The recoil ejection of H2O from the surface of rearranged amorphous SiO2 with free OH, then modified by adding 2.8 HCl per nm² (non-covalently held H2O, kicked as one body along the outward normal with 1.018 eV, O depth 0.83 Å from the topmost atom, 1.45 nm² cell, 0 K, one trajectory) was studied in r2SCAN molecular dynamics (remark: may be off, as the trajectory didn't conserve energy well; a learned potential made the glass), where its out-of-plane translational kinetic energy of the H2O group at time 16.3 fs equals 0.88 eV, its out-of-plane translational kinetic energy of the H2O group at time 32.8 fs equals 0.84 eV, its out-of-plane translational kinetic energy of the H2O group at time 49.3 fs equals 0.75 eV, its out-of-plane translational kinetic energy of the H2O group at time 68.8 fs equals 0.65 eV, its out-of-plane translational kinetic energy of the H2O group at time 88.3 fs equals 0.56 eV and its out-of-plane translational kinetic energy of the H2O group at time 109.3 fs equals 0.46 eV.